leucophane (BeCaNaSi₂O₆F) by hybrid DFT (HSE06) => theoretical E_g^dir 7.40 eV
Zn₃MgSe₄ (I4̄2m) by hybrid DFT (HSE06) => theoretical E_g^dir 2.68 eV